Computed values

At the HSE06 level, a vacancy of Al next to a vacancy of O in theta-Al2O3 in C2/m (charge +2, spin 3/2, on the Al site with 4 O at a mean 1.77 Å and the O site with 3 Al at a mean 1.83 Å, about Cs symmetry, nucleus: Al with 6 O at 1.85 to 2.02 Å, 1.91 Å from the atom with the most spin, mean of 2 alike) (remark: the ground state is unsure) shows a quadrupole coupling eQVzz/h of ²⁷Al of 3.49 MHz, a field-gradient asymmetry η of 0.46, a net spin on the atom (in its Voronoi cell) of -0.005 electrons, a net s spin on the atom (in its PAW sphere) of -0.003 electrons, a net p spin on the atom (in its PAW sphere) of -0.005 electrons and a net d spin on the atom (in its PAW sphere) of -0.001 electrons.